Computed values

With rMS-RPBEl, we obtain for ordered Sn₀.₂₅Ge₀.₇₅O (space group R3, No. 146) an energy of mixing from SnO and GeO in the P213 structure of -10.81 meV/atom.